1. monoclinic CaY₂Au₂CuIn₃ in Cm, no. 8, lithium replacing gold (Li_Au), 1 in 6: GGA-PBEsol substitution energy 1.53 eV
2. cubic ScAu in Pm3̄m, no. 221, cadmium replacing scandium (Cd_Sc), 1 in 16: r2SCAN-L (remark: doubtful: it includes the strain energy of another functional's geometry) substitution energy 0.56 eV
3. orthorhombic Mg₄La₂RhAg in Amm2, no. 38, potassium replacing lanthanum (K_La) (13-fold site), 1 in 8: PET-OMat-S (machine-learned potential) substitution energy 1.27 eV
4. chalcopyrite cadmium germanium phosphide, selenium replacing phosphorus (Se_P), 1 in 16: r²SCAN substitution energy 0.42 eV
5. SnGeSi3 in R-3m, Bi substituting for Sn, 1 in 6: GGA-PBEsol (remark: doubtful: it relaxed to a cell whose proportions differ from the given one's by over 8%) substitution energy 1.04 eV
6. RuTlF6 in R-3, Ti substituting for Ru, 1 in 4: r2SCAN+rVV10 substitution energy -6.48 eV
7. trigonal Sc₃CoAl₃Sn₂ in P31m, no. 157, indium replacing aluminum (In_Al), 1 in 9: PET-MAD-S 1.6 (machine-learned potential) substitution energy 0.55 eV
8. orthorhombic Ag₂HgSnSe₄ in Pmn2₁, no. 31, indium replacing silver (In_Ag), 1 in 8: r²SCAN (remark: doubtful) substitution energy -0.03 eV
9. tetragonal silver indium selenide, sodium replacing silver (Na_Ag), 1 in 8: GGA-PBEsol (remark: doubtful: it includes the strain energy of another functional's geometry) substitution energy -1.46 eV
10. NbTi2SiC4 in P3m1, N substituting for C (next to 3 Si and 1 Ti), 1 in 16: GGA-PBEsol substitution energy -1.54 eV
11. CaHSBr in P63mc, Se substituting for Br, 1 in 18: SevenNet-0 (machine-learned potential) substitution energy 1.94 eV
12. cubic MoNi₅ in F4̄3m, no. 216, rhenium replacing molybdenum (Re_Mo), 1 in 4: r²SCAN substitution energy 0.80 eV
13. cubic Ra₂ScPtO₆ in Fm3̄m, no. 225, sulfur replacing oxygen (S_O), 1 in 24: OFR2 (remark: doubtful: it includes the strain energy of another functional's geometry) substitution energy 3.08 eV
14. trigonal ordered SnS₁.₅Te₀.₅ in P3m1, no. 156, selenium replacing sulfur (Se_S) (site 3 of 6), 1 in 18: r2SCAN+D3(BJ)+SOC (remark: doubtful: it includes the strain energy of another functional's geometry) substitution energy 0.19 eV
15. tetragonal Li₂BeSiTe₄ in I4̄, no. 82, cobalt replacing lithium (Co_Li) (site 1 of 2), 1 in 8: PET-OMat-S+D3(BJ) (machine-learned potential) substitution energy 2.49 eV
16. tetragonal Mg₃BN₃ (magnesium boron nitride) in P4/mmm, no. 123, mercury replacing boron (Hg_B), 1 in 8: AM05 (remark: doubtful: it includes the strain energy of another functional's geometry) substitution energy 4.46 eV
17. tetragonal MgSc₂InN in P4/mmm, no. 123, carbon replacing nitrogen (C_N), 1 in 8: GGA-PBEsol substitution energy 2.77 eV
18. monoclinic CoNi₇Ge₄ in Pm, no. 6, copper replacing nickel (Cu_Ni) (site 2 of 7), 1 in 14: BEEF-vdW (remark: doubtful: it includes the strain energy of another functional's geometry) substitution energy 0.71 eV
19. rhombohedral AlB₃As₄ in R3m, no. 160, silicon replacing arsenic (Si_As) (site 4 of 4), 1 in 16: rMS-RPBEl (remark: doubtful: it includes the strain energy of another functional's geometry) substitution energy 0.24 eV
20. orthorhombic Ag₂GeS₃ in Cmc2₁, no. 36, indium replacing germanium (In_Ge), 1 in 6: vdW-DF3-opt2 (remark: doubtful: it includes the strain energy of another functional's geometry) substitution energy -0.03 eV
21. wurtzite-derived magnesium germanium nitride, phosphorus replacing nitrogen (P_N) (site 2 of 2), 1 in 16: HSE (remark: doubtful) substitution energy 2.01 eV
22. tetragonal Pt₃Al in I4/mcm, no. 140, magnesium replacing aluminum (Mg_Al), 1 in 8: GGA-PBEsol substitution energy 0.73 eV
23. tetragonal RuAl₂ in I4/mmm, no. 139, silver replacing aluminum (Ag_Al), 1 in 18: SCAN+rVV10 (remark: doubtful) substitution energy 1.91 eV
24. rhombohedral Hf₈CN₄ in R3̄m, no. 166, sulfur replacing nitrogen (S_N) (site 2 of 2), 1 in 8: r²SCAN substitution energy 2.08 eV
25. monoclinic GaAlNAs in Cm, no. 8, lead replacing gallium (Pb_Ga) (next to 3 N), 1 in 9: r²SCAN substitution energy 1.88 eV
26. tetragonal Zr₂VMnGe₂ in P4̄m2, no. 115, copper replacing manganese (Cu_Mn), 1 in 4: SevenNet-l3i5 (machine-learned potential) substitution energy 0.35 eV
27. tetragonal La₂Pd₄BiSb₃ in P4̄m2, no. 115, gold replacing palladium (Au_Pd) (site 2 of 3), 1 in 16: HSE (remark: doubtful: it includes the strain energy of another functional's geometry) substitution energy 0.94 eV
28. Cd5ZnSe5Te in Pmm2, Tl substituting for Cd (site 5 of 5), 1 in 10: HSE (remark: doubtful: it includes the strain energy of another functional's geometry) substitution energy 1.56 eV
29. tetragonal V₃Te₂ in I4/mmm, no. 139, phosphorus replacing tellurium (P_Te), 1 in 10: rVV10 substitution energy -0.52 eV
30. CaPtSi in P213, Ga substituting for Si, 1 in 16: GGA-PBEsol (remark: doubtful) substitution energy 0.54 eV
31. orthorhombic SrPtCuGa₂ in Cmme, no. 67, aluminum replacing gallium (Al_Ga) (5-fold site), 1 in 12: PET-OMat-S (machine-learned potential) substitution energy 0.08 eV
32. monoclinic K₃NaCu₂P₂ in Pm, no. 6, cesium replacing potassium (Cs_K) (site 2 of 3), 1 in 12: PET-MAD-S 1.6 (machine-learned potential) substitution energy 0.53 eV